Calculated properties

According to DFT (PBEsol), a neutral vacancy on the indium sublattice in Mg6In2N (magnesium indium nitride) [Fm-3m] (72-atom simulation cell, with respect to the elemental phases) has a defect formation energy of 0.85 eV.
According to DFT (r2SCAN), a neutral vacancy on the gallium sublattice (site 1 of 2) in ordered Ga0.4Al0.6N [R3m] (40-atom simulation cell, with respect to the elemental phases) has a defect formation energy of 7.23 eV.
At the DFT (PBEsol) level, neutral argon at an interstitial site in AGSe (AgGaSe2) [P-4m2] (32-atom simulation cell, with respect to the elemental phases) shows a defect formation energy of 2.41 eV.
According to PET-MAD-S 1.6 (machine-learned potential), a neutral vacancy on the palladium sublattice in L10 PdCd (32-atom host supercell, Pd-rich regime) has a defect formation energy of 1.24 eV.